Simulation summary

| Crystal | Case | Method | Remark | Core-level Al 2p3/2 binding-energy shift (relative to the substrate's own line) [eV] | Initial-state part of the Al 2p3/2 shift (relative to the substrate's own line) [eV] | Final-state (screening) part of the Al 2p3/2 shift (relative to the substrate's own line) [eV] |
|---|---|---|---|---|---|---|
| amorphous Al2O3 with 7.2 F per nm² | surface Al atom (bonded to 2 F and O, and to Cl of the adsorbate; 0.2 Å above the adsorbate-free surface's top heavy atom) beside reacted SiHCl3 (split into Cl2HSi (on O) and Cl (on Al)), coverage 0.90 per nm² | r²SCAN ΔSCF on r²SCAN+rVV10 geometries | its lab check passed, but had no case like this; one small patch, and a learned potential made the glass; the surface is metastable, as it has a lower form; other products may be lower | -0.34 | -0.82 | 0.48 |